DFT results

With DFT-LDA, we obtain for a neutral Ge-site vacancy (V$_\text{Ge}$) in PbGe (F$\bar{4}$3m) (32-atom cell, Ge-rich) a formation enthalpy of 1.01 eV.
Calculations on a neutral W-site vacancy (V$_\text{W}$) in WNbS$_3$Te (P3m1) (24-atom cell, from the pure elements) with PBE+D3(BJ) yield a formation enthalpy of 6.03 eV.
With r²SCAN, we obtain for a neutral Si antisite on the Al site (Si$_\text{Al}$) in LaAlSi (I4$_1$md) (30-atom cell, from the pure elements) a formation enthalpy of 0.35 eV.
With GGA-PBE, we obtain for a neutral Al vacancy (site 1 of 2) in InGa3Al2N6 (Cm) (36-atom cell, from the pure elements) a formation enthalpy of 8.97 eV.
Calculations on a neutral Ga antisite on the In site (Ga$_\text{In}$) (site 1 of 2) in In$_2$Ga$_2$AlAs$_5$ (R3m) (40-atom cell, from the pure elements) with GGA-PBE (remark: doubtful: it includes the strain energy of another functional's geometry) yield a formation enthalpy of -0.50 eV.
Calculations on a neutral Pb antisite on the Te site (Pb$_\text{Te}$) (3-fold site) in rucklidgeite (PbBi$_2$Te$_4$) (28-atom cell, from the pure elements) with r2SCAN+rVV10 (remark: doubtful: it includes the strain energy of another functional's geometry) yield a formation enthalpy of 1.40 eV.
With MACE-MPA-0 (machine-learned potential), we obtain for a neutral Mo vacancy (site 1 of 2) in delta-MoN (P63mc) (32-atom cell, Mo-rich) a formation enthalpy of 0.97 eV.
With SevenNet-l3i5+D3(BJ) (machine-learned potential), we obtain for a neutral Cu interstitial in YSc2In2N5 (R-3m) (30-atom cell, from the pure elements) a formation enthalpy of 3.83 eV.